rev-vdW-DF2 gives Bi2SeS3 in Cm a theoretical band gap Eg of 0.93 eV.

HISS predicts that the Hg3S2Se(0 1 0) surface in #9 (19.0 Å thick film) has a theoretical band gap Eg of 1.10 eV.

HSEsol predicts that the CsCl-type AlY(1 1 0) surface (5.0 Å thick film) has a theoretical band gap Eg of 0.00 eV.

HSE06 predicts that a (100)-oriented film of MoNiRu2 (~8 Å slab cut parallel to {11-20} of the hexagonal parent structure, with Cu occupying the outermost Ni sites) has a theoretical band gap Eg of 0.00 eV.

HSE06 predicts that the SbScY(1 0 0) surface in #129 (8.6 Å thick film) has a theoretical band gap Eg of 0.00 eV.

HSE06 predicts that a (10-10) film of BaSr (about 11 Å thick) has a theoretical band gap Eg of 0.00 eV.

rVV10 predicts that a freestanding sheet of S2SnTe2Zr in #6 (2-layer) has a theoretical band gap Eg of 0.00 eV.

r2SCAN predicts that Bi3La in #139 has a theoretical band gap Eg of 0.00 eV.